[r²SCAN with spin–orbit coupling] Cu4CdZnSn2S8 (space group P-42m), hole-type charge carriers (remark: The undoped crystal's own electrons and holes change the coefficient by 10 μV/K or more up to 10¹⁹ per cm³ at 600 K and up to 10²⁰ at 900 K, and the second set's often at heavier doping and lower temperature too. Those values, of which some even have their sign reversed, hang on the gap, and on giving electrons and holes the same relaxation time. r2SCAN usually makes a gap too narrow. HSE06 gives these bands a gap of 1.13 eV): highest power factor over relaxation time (300 K) = 15 ×10¹⁰ W/(m K² s), highest power factor over relaxation time (600 K) = 36 ×10¹⁰ W/(m K² s), highest power factor over relaxation time (900 K) = 56 ×10¹⁰ W/(m K² s)
[r²SCAN+rVV10] MgCd2ZnTe4 (space group I-4): isochoric specific heat at 298 K = 0.233 J/(g K)